Calculated properties

With DFT (r2SCAN), we obtain for TaScO4 [Pbcn] a net moment of 0.0 μB/atom.
Calculations on LiRhBi2 [P-3m1] with DFT (r2SCAN) yield a net moment of 0.0 μB/atom.
Calculations on InThO [P4/nmm] with DFT (r2SCAN) yield a net moment of 0.0 μB/atom.
Calculations on ordered Mg0.25Zn0.75Se [P-43m] with r2SCAN+rVV10 yield a net moment of 0.0 μB/atom.
Calculations on BaGe2 [Pnma] with DFT (r2SCAN) yield a net moment of 0.0 μB/atom.
Calculations on VMgSi2O6 [C2/c] with DFT (r2SCAN) yield a net moment of 0.0 μB/atom.
Calculations on HfTe4 [P4/mcc] with hybrid DFT (HSE06) yield a net moment of 0.0 μB/atom.
With r2SCAN+U, we obtain for V3YBa2O11 [P21/c] a net moment of 0.0 μB/atom.
Calculations on ZnBa2Se3 [Pnma] with DFT (r2SCAN) yield a net moment of 0.0 μB/atom.
Calculations on Sc4SbS3 [C2/m] with r2SCAN+rVV10 yield a net moment of 0.0 μB/atom.
Calculations on TlPd2Te [P-6m2] with r2SCAN+rVV10 yield a net moment of 0.0 μB/atom.
Calculations on CuPt4NiFe2 [P4mm] with DFT (r2SCAN) yield a net moment of 1.1 μB/atom.
With DFT (r2SCAN), we obtain for Al4RhEr2Ge2 [I4/mmm] (remark: 4f moments left out) a net moment of 0.0 μB/atom.
With r2SCAN+rVV10, we obtain for Zr2MoPd [P4/mmm] a net moment of 0.0 μB/atom.
With DFT (r2SCAN), we obtain for Gd7InNb8O32 [C2] (remark: the magnetic order is undecided) a net moment of 0.1 μB/atom.
With r2SCAN+rVV10, we obtain for delta-AuSn [P63/mmc] a net moment of 0.0 μB/atom.